First-principles data

compound; symmetry; system; method; remark; result
electron-impact fragmentation of NbCl5(CO) gas into the anion NbCl5⁻ and the cation CO⁺; -; -; PBE0-D3(BJ)//ωB97X-D3(BJ); not checked against measurements; thermodynamic threshold (T = 0 K) 11.21 eV
WCl5 on am-HfO2 with a surface OH concentration of 6.7×10¹⁴ cm⁻²; -; non-dissociative adsorption, θ = 0.84 nm⁻²; r2SCAN+rVV10; "one small patch, and a learned potential made the glass; a bond of the surface opens"; "substrate deformation energy E_def,sub 3.47 eV; energy cost of distorting the adsorbate from its free geometry to its adsorbed geometry 1.66 eV; interaction energy (E_int) of the distorted fragments, adsorbate and surface -8.13 eV; nonlocal dispersion contribution to the adsorption energy -0.65 eV; ΔZPE of adsorption 0.03 eV; ω_max of the adsorbate (harmonic) 429 1/cm"
perovskite NaTaO3; -; stress-free, space group Pnma, pseudocubic axes a ≤ b ≤ c; PBEsol on r2SCAN+rVV10 geometries; not checked against measurements; "site-averaged aa component of the Na Born effective charge tensor 1.07 e; bb component of the Born effective charge tensor averaged over Na sites 1.07 e; mean sodium Born dynamical charge along c 1.08 e; site-averaged aa component of the Ta Born effective charge tensor 8.32 e; bb component of the Born effective charge tensor averaged over Ta sites 8.32 e; mean tantalum Born dynamical charge along c 8.32 e"
aluminium phosphide; F-43m; intrinsic Frank partial, b = 1/3⟨111⟩, line direction ⟨110⟩, stacking fault on (111), lowest-energy core structure found, dislocation dipole array with core separation 19 Å; r2SCAN meta-GGA; the same calculation in HSE06 missed its lab check; "highest occupied electronic state of the two cores, referenced to the bulk valence band edge (bulk E_g = 1.92 eV) 1.16 eV; E_LUMO − E_VBM(bulk), lowest over both cores (bulk E_g = 1.92 eV) 1.41 eV"
hydroxylated α-Al2O3 substrate, (0001) face, bridging OH site density 15.3 nm⁻²; -; "reaction O-H* + O-SiH2I* → (O)2SiH2* + HI (later ligand exchange; following O-H* + SiH2I2 → O-SiH2I* + HI; the grafted Si is bonded to one O of the surface), 1.37 nm² surface cell"; HSE06-D3(BJ)//r2SCAN+rVV10; "r2SCAN+rVV10 missed its lab check on barriers; a lower path may exist; other bonds change too; the products lie above the transition state; the saddle covers only part of the step"; overall energy barrier including desorption (largest rise from any state to a later one) 1.15 eV
the aqueous conversion of [BaCl(H2O)7]⁺ (distorted dodecahedral, singlet) to [BaCl(H2O)6]⁺ (pentagonal bipyramidal, singlet); -; balanced by liquid water; LC-ωPBE-D3(BJ)/SMD//B3LYP-D4 with no outer waters; not checked against measurements; standard-state Gibbs free energy change (25 °C) -2.2 kJ/mol
Ga_Sn point defect in suspended monolayer 1T-SnSe2; -; -; HSE06 hybrid DFT; a further charge may be stable; "highest stable charge state 2 e; q_min (stable charge states) -1 e"
diamond cubic silicon; Fd-3m; defect pair of a Zn substitutional and interstitial C, charge -1, spin 1/2, about C2v symmetry, nucleus: Si with 4 Si at 2.33 to 2.36 Å, 3.19 Å from the atom with the most spin, mean of 4 alike; r2SCAN on HSE06 geometries; a lower, rearranged state exists; N↑ − N↓ in the atom's Voronoi cell 0.030 electrons
amorphous phase of CaMgSi2O6; -; reaction Si-O + H2O → Si-OH + H-O of one molecule with one Si-O bond, at a representative 1.59 Å Si–O bond, with the attacked Si coordinated by 4 O, and the leaving O by 1 Si and 2 Ca at 129° and 130° to that bond; transition-state theory on r2SCAN+rVV10; "not checked against measurements; a learned potential made the glass; other bonds change too; the search is unsure in glasses with a metal; the highest of 2 saddles; the attacked bond doesn't fully break; a higher saddle may lie on the way; no tunnelling or back reaction"; "log10 of the rate in s⁻¹, normalized per bond, at the equilibrium gas loading for 1 bar and 400 °C -1.5; log10 of the rate in s⁻¹, normalized per bond, at the equilibrium gas loading for 1 bar and 900 °C 1.3"
aluminum nitride; P63mc; cleavage along a (10-10) plane doped with Sc at Al sites, hexagonal wurtzite, scandium sheet concentration 1.62 atoms per nm² or 1 for every 4 primitive 2D cells, uncharged cell, split between atomic planes spaced 1.79 Å, each surface exposing both Al and N; r2SCAN meta-GGA; "not checked against measurements; may depend on the slab's thickness"; "change in relaxed work of separation per Sc atom (bulk-to-surface segregation energy, negative if embrittling) -1.04 eV; relaxed (W_sep − W_sep,pure)/W_sep,pure -5.6 %; ideal work of separation to form two relaxed surfaces 4.57 J/m^2"
InSe monolayer, free-standing, with one top-side Se point vacancy and one Al atom; -; -; r2SCAN+rVV10; this method missed its lab check; "saddle-point energy for permeation relative to the free atom -1.04 eV; energy change on moving one Al atom from the bulk to the transition state for crossing the sheet 2.69 eV; energy at the top of the pass-through path measured from the adatom state on the pristine monolayer 0.02 eV"
Cu at the Σ5 (001) twist grain boundary in fcc Ir; -; substituting on the most open Ir site, one solute atom per 0.74 nm²; r2SCAN meta-GGA; this method missed its lab check; E_seg relative to a substitutional site in bulk Ir (negative if bound) -0.25 eV
a free-standing (100) film of 6 cation layers cut from polar orthorhombic (Pca21) Hf0.5Zr0.5O2; -; polar axis c, Hf and Zr in alternate planes, bare; PBEsol on r2SCAN+rVV10 geometries; not checked against measurements; "E_surf (mean of both faces) 1.5 J/m^2; energy above the bulk monoclinic (P21/c) polymorph 464.7 meV per cation; E(parent bulk) − E(monoclinic P21/c bulk) 55.2 meV per cation; vacuum level on the side the polarization points toward minus that on the opposite side -0.18 eV"
amorphous SiO2 with 4.1 OH per nm²; -; "reaction O-H* + MoO2Cl2 → O-MoO2Cl* + HCl at a full inhibitor layer of butyltrihydroxysilane (bound by Si(nBu)(OH)3 + H* → SiC4H11O2* + H2O; 2.8 per nm²), less one molecule per cell,, 1.45 nm² cell, gas at 10 Pa"; transition-state theory on HSE06-D3(BJ)//r2SCAN+rVV10; "not checked against measurements; one patch of a glass that a learned potential made; the slab has a lower form; with estimated vibrations"; "activation energy of the reaction from the adsorbed state, from the local Arrhenius slope at 400 °C 0.46 eV; log10 k_fwd (k_fwd in s⁻¹, adsorbed reactant) at 400 °C 9.8; log10 k_r (reverse reaction, k_r in s⁻¹) at 400 °C 9.4; Arrhenius desorption energy E_des of the gaseous product, T = 400 °C 0.42 eV; decadic logarithm of the rate constant for release of the gaseous product from the surface in s⁻¹ at 400 °C 13.1; log10 of the reactive sticking probability at 400 °C -0.9"
gas-phase ligand exchange between WCl5 and SiH2Cl2 to form WHCl4 and SiHCl3; -; -; ωB97X-D3(BJ); -; "doublet TS entropy relative to isolated reactants (T = 298 K, p = 1 bar) -176.9 J/(mol K); zero-point energy correction to the activation enthalpy from separated reactants (doublet pathway) 4.9 kJ/mol"
P21/c ZrO2 co-doped with 3.12% La and 3.12% Al on the cation sublattice, charge-compensated by vacancies on 1.56% of O sites; -; zero pressure, one Zr30LaAlO63 SQS; r2SCAN+rVV10; -; "CN_eff(La) 5.9; average bond length of La 2.367 angstrom; CN_eff(Zr) 6.6; average bond length of Zr 2.137 angstrom; CN_eff(Al) 5.5; average bond length of Al 1.963 angstrom"